Computed values

Q: What does PBEsol give for a (11-20)-oriented surface of trigonal Cd3MgSe2Te2 in P3m1 (4.5 Å film)?
A: The ionization energy is 5.81 eV.

Q: What does PBEsol give for a (11-20)-oriented surface of trigonal ordered ZnS0.5Se0.5 in P3m1 (3.9 Å film)?
A: The ionization energy is 6.14 eV.

Task: estimate the HSEsol result for the (010) surface of BaSrZn2O2S2 in Amm2 (5.8 Å film).
Answer: ionization energy 5.48 eV

Task: estimate the PBEsol result for a (10-10)-oriented surface of wurtzite LiBr in P6_3mc (14.3 Å film).
Answer: ionization energy 7.07 eV

Q: What does LDA give for a two-dimensional crystal of monoclinic Bi3SbSe3Te3 in Pm (2 layers) (remark: doubtful)?
A: The ionization energy is 5.50 eV.

Task: estimate the r2SCAN+rVV10 result for a two-dimensional crystal of ordered HfSe1.5S0.5.
Answer: ionization energy 6.05 eV

Experiment gives BaTe (cubic, Fm-3m) an ionisation energy of 4.8 eV (298 K, photoelectric threshold).
Task: estimate the PBE result for a (110)-oriented surface of B1 BaTe (7.5 Å film).
Answer: ionization energy 3.60 eV

Q: What does r2SCAN give for a (11-20)-oriented surface of rhombohedral SnZnAsSb in R3m (4.3 Å film)?
A: The ionization energy is 5.10 eV.